Simulation summary

With r2SCAN+rVV10, we obtain for monoclinic SnHf4Pt5S20 in C2/m, no. 12 a modulus of elasticity in shear of 22 GPa and a Young's modulus E of 57 GPa.

With r2SCAN meta-GGA, we obtain for rhombohedral AlInO3 in R3m, no. 160 a modulus of elasticity in shear of 96 GPa and a Young's modulus E of 249 GPa.